Simulation summary

crystal	symmetry	theory	result
NiAu14Sn	Amm2	r2SCAN meta-GGA	mean Bader basin volume (Ni) 12.4 Å³; mean Bader basin volume (Au) 17.8 Å³; mean Bader basin volume (Sn) 16.2 Å³
Ga2SbS4	P4/nnc	r2SCAN meta-GGA	mean Bader charge (Ga) 1.31 e; mean Bader charge (Sb) 0.93 e; mean Bader charge (S) -0.89 e